Na2SiGeH6 (space group Pm) / r2SCAN meta-GGA / mean Na-site bond distance (CN = 9) 2.621 Å